Calculated properties

Task: estimate the r2SCAN result for (H3O)Cl·5H2O [#57].
Answer: band gap E_g neglecting spin-orbit coupling (r2SCAN) 5.86 eV

Q: What does r2SCAN give for BaPt(BO3)2 [R-3]?
A: The band gap E_g neglecting spin-orbit coupling (r2SCAN) is 2.61 eV.

Task: estimate the r2SCAN result for MgSO3 (magnesium sulphite) [#148].
Answer: band gap E_g neglecting spin-orbit coupling (r2SCAN) 5.32 eV

Task: estimate the r2SCAN result for PtGe2Te2S2 [#12].
Answer: band gap E_g neglecting spin-orbit coupling (r2SCAN) 0.29 eV

Task: estimate the r2SCAN result for CaSn2S4 [#62].
Answer: band gap E_g neglecting spin-orbit coupling (r2SCAN) 1.48 eV

Task: estimate the r2SCAN result for C13H14Br2Ti [C2/c].
Answer: band gap E_g neglecting spin-orbit coupling (r2SCAN) 1.87 eV

Task: estimate the r2SCAN result for C12H18N2Zn [#2].
Answer: band gap E_g neglecting spin-orbit coupling (r2SCAN) 2.59 eV

Q: What does r2SCAN give for RbZnInAs2 [#12]?
A: The band gap E_g neglecting spin-orbit coupling (r2SCAN) is 0.81 eV.

Task: estimate the r2SCAN result for Sn2Se3 [Cc].
Answer: band gap E_g neglecting spin-orbit coupling (r2SCAN) 0.92 eV

Q: What does r2SCAN give for SiP2O7 (silicon diphosphate) [#176]?
A: The band gap E_g neglecting spin-orbit coupling (r2SCAN) is 6.99 eV.

Q: What does r2SCAN give for Rb2NaScBr6 [#225]?
A: The band gap E_g neglecting spin-orbit coupling (r2SCAN) is 3.55 eV.

Task: estimate the r2SCAN result for FrKSe5 [#8].
Answer: band gap E_g neglecting spin-orbit coupling (r2SCAN) 1.19 eV